First-principles data

HSE06 gives Na4PdPtH4 [Cmmm] (remark: doubtful: it includes the strain energy of another functional's geometry) an E_f of -0.36 eV atom⁻¹. MACE-MPA-0 (machine-learned potential) predicts that Sc3Bi2Se [Immm] has an E_f of -0.96 eV atom⁻¹. r2SCAN gives YTi2N3 [P-3m1] an E_f of -1.85 eV atom⁻¹. r2SCAN gives Cu2InAlO4 [C2/m] an E_f of -1.78 eV atom⁻¹. PBEsol+D3 predicts that CdZn2SeTe2 [P3m1] has an E_f of -0.38 eV atom⁻¹. r2SCAN gives Mg3RuGa3Ge2 [P-62m] an E_f of -0.21 eV atom⁻¹. PBEsol gives ordered InSb0.5P0.5 [Cm] an E_f of -0.09 eV atom⁻¹. LDA gives Ta2WMoP4 [Pmm2] (remark: doubtful: it includes the strain energy of another functional's geometry) an E_f of -0.82 eV atom⁻¹. HSE06+D3(BJ) predicts that Hf2ZrS2Se4 [C2/m] (remark: doubtful: it includes the strain energy of another functional's geometry) has an E_f of -1.64 eV atom⁻¹. HSE06 predicts that KAg2SbSe4 [I-42m] has an E_f of -0.46 eV atom⁻¹. MACE-MPA-0 (machine-learned potential) predicts that Ca2PbSnO6 [P21/c] has an E_f of -2.15 eV atom⁻¹. PET-OMat-S (machine-learned potential) predicts that FeCoSi4 [I422] has an E_f of -0.29 eV atom⁻¹. HSE06 gives LiBaOH [P4/nmm] (remark: doubtful: it includes the strain energy of another functional's geometry) an E_f of -1.55 eV atom⁻¹. optPBE-vdW predicts that Li2ScBO4 [I-4] has an E_f of -2.76 eV atom⁻¹. r2SCAN gives Sn2Sc2Se5 [P-3m1] (remark: doubtful: it includes the strain energy of another functional's geometry) an E_f of -1.20 eV atom⁻¹. r²SCAN+D3(BJ) predicts that Ba3GeS3O2 [Cmm2] (remark: doubtful: it includes the strain energy of another functional's geometry) has an E_f of -2.20 eV atom⁻¹. LDA predicts that AgCoSeS [Cm] (remark: doubtful: it includes the strain energy of another functional's geometry) has an E_f of -0.26 eV atom⁻¹. r²SCAN+D4 gives Sr2OBrI [C2/m] an E_f of -2.66 eV atom⁻¹. BEEF-vdW predicts that LaGa6Si [P4/mmm] has an E_f of -0.23 eV atom⁻¹. LDA gives Zr2Al [I4/mcm] an E_f of -0.34 eV atom⁻¹. WC predicts that ScAgSiSn [Pmmm] (remark: doubtful: it includes the strain energy of another functional's geometry) has an E_f of -0.34 eV atom⁻¹. RPA@r²SCAN gives LiScAuGa [F-43m] an E_f of -0.63 eV atom⁻¹. optPBE-vdW predicts that Ag5In [P-6m2] has an E_f of 0.04 eV atom⁻¹. rVV10 gives GeSi3C3Sn [Pmm2] an E_f of 0.13 eV atom⁻¹.